According to PBE, NbCrN2 (Pmm2) has an average DOS within approximately ±0.2 eV of the Fermi level of 0.459 states/eV per atom and a mean magnitude of the group velocity on the Fermi surface of 2.686 10⁵ m/s.
At the r2SCAN level, Re2SSe3 (P3m1) (on the lattice of W2SSe3) shows an average DOS within approximately ±0.2 eV of the Fermi level of 0.809 states/eV per atom.
At the LDA level, ZnAuAlO₄ (R3m, #160) shows an average DOS within approximately ±0.2 eV of the Fermi level of 0.319 states/eV per atom.
At the SCAN level, Pb₂TiTaO₆ (P4/mmm, #123) (+0.8% uniaxial strain along [110]) shows an average DOS within approximately ±0.2 eV of the Fermi level of 0.276 states/eV per atom and a spin polarization near EF of 51.05 %.
According to r2SCAN, FeNbS4 (P2/m) has an average DOS within approximately ±0.2 eV of the Fermi level of 0.390 states/eV per atom, a spin polarization near EF of -66.79 % and a highest spin moment of any atom of 1.231 μ_B.
At the PBE+D3(BJ) level, WMoN₂Br₂ (P6̄m2, #187) shows an average DOS within approximately ±0.2 eV of the Fermi level of 0.709 states/eV per atom.
At the PBEsol level, Hg2TeS (Fmmm) shows an average DOS within approximately ±0.2 eV of the Fermi level of 0.462 states/eV per atom.
At the r2SCAN level, B2 MgSc (Pm-3m) (+1.6% uniaxial strain along [110]) shows an average DOS within approximately ±0.2 eV of the Fermi level of 1.075 states/eV per atom, a mean magnitude of the group velocity on the Fermi surface of 3.633 10⁵ m/s, a ΔE vs. the undeformed cell of 1.351 meV/atom and an axial stress under uniaxial loading (tensile positive) of 1.289 GPa.
According to MS2, VMoGeSi₃ (Amm2, #38) has an average DOS within approximately ±0.2 eV of the Fermi level of 0.360 states/eV per atom.
At the PBEsol level, NaPbAs (P4/nmm, #129) shows an average DOS within approximately ±0.2 eV of the Fermi level of 0.343 states/eV per atom.
At the LDA level, Cu₄MgPb (P6̄m2, #187) (at 10 GPa) shows an average DOS within approximately ±0.2 eV of the Fermi level of 0.173 states/eV per atom.
According to PBEsol, Fe₂Pd (P6̄m2, #187) (remark: doubtful) has an average DOS within approximately ±0.2 eV of the Fermi level of 1.096 states/eV per atom and a spin polarization near EF of -71.54 %.
At the optB86b-vdW level, MnNi (R-3m) (on the lattice of RuNi) shows an average DOS within approximately ±0.2 eV of the Fermi level of 1.894 states/eV per atom, a mean magnitude of the group velocity on the Fermi surface of 2.287 10⁵ m/s, a spin polarization near EF of -8.94 % and a highest spin moment of any atom of 2.575 μ_B.
At the r2SCAN level, TiCu (Pm-3m) (on the lattice of ScCu) (remark: doubtful) shows an average DOS within approximately ±0.2 eV of the Fermi level of 0.672 states/eV per atom and a spin polarization near EF of -3.79 %.
As measured, BaMoO3 (Pm-3m) has a shear modulus of 94 GPa (cubic perovskite). At the PBEsol level, cubic BaMoO₃ shows an average DOS within approximately ±0.2 eV of the Fermi level of 0.368 states/eV per atom, a GH of 101.5 GPa, an isotropic Young's modulus in the Voigt–Reuss–Hill (VRH) scheme of 260.0 GPa, an elastic constant C11 of 364.3 GPa, an elastic constant C12 of 114.4 GPa and an elastic constant C44 of 88.30 GPa.
According to LDA, In₂O (Pn3̄m, #224) has an average DOS within approximately ±0.2 eV of the Fermi level of 0.499 states/eV per atom, an elastic constant C11 of 84.47 GPa, an elastic constant C12 of 54.21 GPa and an elastic constant C44 of -9.16 GPa.